DFT results

MgHfFe4 [F-43m, No. 216] | DFT-PBEsol | DOS within ~0.4 eV of E_F 0.854 states/eV per atom | spin polarization around the Fermi energy 1.58 % | maximum atom-resolved spin moment 1.556 μB
Nb2SnReSe8 [Cm, No. 8] | rev-vdW-DF2 | DOS within ~0.4 eV of E_F 0.421 states/eV per atom